First-principles data

Formula & Space group & Case & Theory & Mean Fermi velocity [×10⁵ m/s] \\
\hline
Cu$_{9}$Mg$_{2}$Y & P6$_{3}$/mmc, #194 & crystal structure from r2SCAN & LAK & 5.79 \\